At the r²SCAN+rVV10 level, the (010) surface of Gd2ReC2 [Pnma] shows a work function of 3.59 eV.

At the HSE06 level, alpha-gallium orthoarsenate [P3$_1$21] shows a calculated bandgap energy of 5.44 eV.

According to r²SCAN, monoclinic Ag2 Al1 Ga1 O4 [C2/m] has a calculated bandgap energy of 1.52 eV.

At the r²SCAN+rVV10 level, NbPd2Te3 [P21/m] shows a magnetic moment of 0.00 μB per atom.